gas-phase ion-pair formation e⁻ + W(O)Me → WO⁺ + CH3⁻ + e⁻ / PBE0-D3(BJ)//ωB97X-D3(BJ) (remark: not checked against measurements) / 0 K thermochemical threshold energy: 10.73 eV
the gas-phase oxidative addition Ru(CO)4 + SiH2Cl2 → RuH(SiHCl2)(CO)4 / ωB97X-D3(BJ) / charge on the ruthenium centre in the product by Hirshfeld partitioning: 0.16 e
Ta(NMe2)5 adsorbed on W(110), with half a layer of O in threefold hollows (2×1), coverage 0.88 per nm², intact / r2SCAN+rVV10 (remark: not checked against measurements) / ΔE_ads (negative means binding): -1.38 eV
gas-phase reaction SnH3(NiPr2) → SnH2 + HNiPr2 / transition-state theory on PBE0-D3(BJ) (remark: not checked against measurements) / log10 k∞ (s⁻¹) at 200 °C: -5.8 / log10 k∞ (s⁻¹) at 300 °C: -2.5 / log10 k∞ (s⁻¹) at 400 °C: -0.1
SiHCH3 on the Si-terminated C49-TiSi2(021) surface (a < c < b) / optB88-vdW//rev-vdW-DF2 (remark: the same calculation in rev-vdW-DF2 missed its lab check) / reaction energy to form it from the gases CH4, SiH4 and H2: -0.36 eV
trifluoroacetylacetone (enol) adsorbed on β-Si3N4(0001) with 6.0 NH2 and 6.0 NH per nm², intact molecule, surface coverage 0.67 nm^-2 / rev-vdW-DF2//r2SCAN+rVV10 (remark: not checked against measurements; at best metastable, as a reacted form is lower in r2SCAN+rVV10) / ΔE_ads (negative means binding): -0.48 eV
(Ge, Ti)-codoped t-Hf0.5Zr0.5O2 (P42/nmc) with dopants on 6.25% and 6.25% of cation sites, respectively, stress-free, Hf14Zr14Ge2Ti2O64 SQS supercell, one configuration / HSE06 hybrid DFT (remark: not checked against measurements; the tetragonal cell is distorted, and is tetragonal only on average) / shortest edge length of the pseudo-cubic unit cell: 5.056 Å / intermediate pseudocubic lattice parameter: 5.082 Å / length of the longest pseudocubic cell edge: 5.264 Å
gaseous Hf(tBu)Cl3⁻, doublet, anion of: (tert-butyl)trichlorohafnium / ωB97X-D3(BJ) / Hirshfeld atomic charge of Hf: 0.39 e / t-butyl Hirshfeld charge: -0.41 e / lowest Hirshfeld (stockholder) charge at any one chlorine centre: -0.35 e / most positive Hirshfeld charge on a single Cl atom: -0.32 e / Hirshfeld atomic spin population of hafnium: 0.82 / Hirshfeld spin population on the tert-butyl ligand: 0.06
gaseous AsN, name: arsenic mononitride / ωB97M-V//ωB97X-D3(BJ) / VIE: 11.23 eV / adiabatic IE: 11.14 eV
P42/nmc Hf0.5Zr0.5O2 containing 6.25 cation% La, 3.12 cation% Ti and compensating vacancies on 1.56% of O sites, stress-free, Zr15Hf14La2TiO63 SQS supercell, one configuration / r2SCAN+rVV10 / ECN of La: 7.7 / mean bond length at La sites: 2.426 Å / ECN of Hf: 6.6 / mean bond length at Hf sites: 2.135 Å / ECN of Zr: 6.7 / mean bond length at Zr sites: 2.154 Å
OH⁻ attack on Ge(SiH3)(OH)2–H (molecular model of SiGe) in water with rupture of the Ge–H bond, 1 M etchant, 3 more waters treated explicitly, associative channel / ωB97M-V/SMD//B3LYP-D4 (remark: this method missed its lab check) / product complex (PC) electronic energy relative to infinitely separated reactants: -59.8 kJ/mol
H atom transfer from adsorbed CH2CNH to the Al-terminated RuAl(100) surface, leaving CH2CN* / harmonic transition-state theory on rev-vdW-DF2 (remark: this method missed its lab check on barriers) / log10 k_fwd (s⁻¹) at 200 °C: -1.5 / log10 k_fwd (s⁻¹) at 300 °C: 1.2 / log10 k_fwd (s⁻¹) at 400 °C: 3.1 / 300 °C reverse rate constant per site at unit coverages, log10(k/s⁻¹): 1.0 / common logarithm of the reaction probability per molecule striking the surface from the gas at 300 °C: 0.0
gas-phase reaction BMe2(OH) → BMe(OH) + Me / r2SCAN-D4//PBE0-D3(BJ) (remark: not checked against measurements) / bond dissociation energy at 298 K (as an enthalpy): 399.9 kJ/mol
V_O near the a-Al2O3/a-InGa3Zn2O8 interface, 4-coordinated site (all Al) in amorphous Al2O3, 3.2 Å away from interface 1 / r2SCAN meta-GGA (remark: one site in one model; a lower structure may be missing; the same calculation in HSE06 missed its lab check) / Hubbard U of the defect level, U_eff, with q = +1 as the middle charge state: -0.26 eV
EI fragmentation InH3(C2H4) + e⁻ → [C2H4]⁺ + InH3 + 2e⁻ (gas phase) / PBE0-D3(BJ)//ωB97X-D3(BJ) (remark: not checked against measurements) / 0 K thermochemical threshold energy: 10.56 eV
2H-WSe2 (P63/mmc), N on Se's site next to Ta on W's site, 2H polytype, at the measured lattice, charge -1, Cs symmetry, local vibrational mode: the 3rd highest of 4 / r2SCAN meta-GGA / KE(defect N)/KE(mode): 0.97 / angle of the mode eigenvector to the crystallographic c axis at the defect's nitrogen atom: 89 deg
surface step CH3C* + O* → CH2C* + OH* on the (111) face of iridium / r2SCAN+rVV10//rev-vdW-DF2 (remark: not checked against measurements) / reaction energy at infinite separation of the adsorbed species: 0.37 eV
gallium monoarsenide (F-43m, cubic), Al substituting for Ga at the (111) coherent twin boundary, ortho-twin, in the 0 charge state / r2SCAN (VASP) (remark: not checked against measurements; no larger than its uncertainty) / change in the fault energy per 1% of sites (of the Ga sites, estimated for a dilute random solution): -0.1 mJ/m²
HfO2/SiO2/Si(001) stack with La doping in the dielectric, Si dangling bond (backed by three Si) (charge -1; 0.4 Å into the Si from the Si/SiO2 interface at the channel's upper face; nearest its centre are Si at 0.0 Å, Si at 2.3 Å and Si at 2.4 Å) in a stack / PBEsol on HSE06 geometries (remark: atoms' shifts narrowly missed their lab check; one small model of the interface) / initial-state ΔBE(Si 2p) due to the defect (single atom, higher ΔBE of 2 site types 4.0 Å from defect center): -0.23 eV
clean cobalt (0001) surface, ordered monolayer of the amine C4H11N (R-NH2 → RNH2*, R = butyl), molecules packed at 5.44 per nm², 2 to a cell / rev-vdW-DF2 (remark: this kind of calculation missed its lab check; such changes were mostly too negative) / work function difference (coated minus uncoated): -3.20 eV
methylated a-SiO2 (SiOCH model) with 2.8 Si-CH3 and 1.4 OH per nm², reaction [C4H9O3P]H* + Hf(NMe2)4 → [C4H9O3P]Hf(NMe2)3* + HNMe2 (Hf(NMe2)4 = tetrakis(dimethylamido)hafnium) at a full inhibitor layer of butylphosphonic acid (bound by BuPO3H2 + OH* → PC4H10O3* + H2O; 0.7 per nm²), surface cell area 1.45 nm² / optB88-vdW//r2SCAN+rVV10 (remark: not checked against measurements; from a constrained structure, not a true saddle; one patch of a glass that a learned potential made; the slab may have a lower form) / transition-state energy relative to the separated reactants: -1.27 eV
amorphous indium-gallium oxide (1:5 In:Ga), Ga atom (with a share of the trapped electrons; neighbours O at 1.92, 1.93, 2.00 and 2.15 Å; nearest metal Ga at 2.44 Å; 1.85 Å from the defect) at an O vacancy (charge 0; the missing O was bonded to 3 Ga; nearest metals Ga at 1.5 Å, Ga at 1.8 Å, Ga at 2.1 Å, Ga at 3.2 Å and Ga at 3.5 Å) / LAK ΔSCF on r2SCAN geometries (remark: not checked against measurements; a learned potential made the glass) / Ga 2p chemical shift in binding energy, referenced to the average of all Ga sites in the defect-free film: -0.65 eV
amorphous Ga-Zn oxide (Ga:Zn = 1:1), O atom (bonded to 1 Ga and 3 Zn at 1.82 to 2.33 Å), defect-free, quenched sample 2 / LAK on r2SCAN geometries (remark: such values missed their lab check; a learned potential made the glass; the sign means little, as η is near 1) / ¹⁷O NMR quadrupolar coupling parameter C_Q: 3.25 MHz
Si(O)H⁻ + Br dissociation channel of electron attachment to an isolated Si(O)HBr molecule / B2GP-PLYP-D3(BJ)//ωB97X-D3(BJ) (remark: not checked against measurements) / 0 K thermochemical threshold energy: 1.81 eV